crystal  symmetry  theory  cell volume per atom [Å^3/atom]
AgGaSnO2  P1  r2SCAN+rVV10  14.4
CuC  P-3m1  r2SCAN+rVV10  10.0